Computed values

SOGGA gives HfSnS₂Te₂ in No. 10 a calculated energy gap of 0.00 eV.